Simulation summary

Crystal & System & Functional & Remark & Harmonic frequency ω [1/cm] \\
\hline
α-cristobalite SiO2(101) with 4.9 single silanols per nm² & band of the antisymmetric Ru-C stretch of C bonded to O and Ru (one mode per cell) at the reacting site after the step O-Ru(C5H5)(CO)2* + H2O → O-Ru(OH)(CO)2* + CpH (earlier: RuCpEt(CO)2 binds at O-H and loses Et as C2H6), 1.6 nm² cell & GGA-PBEsol & such values missed their lab check in r2SCAN+rVV10; the product may have lower forms; less sure, as it couples to atoms that were held & 544 \\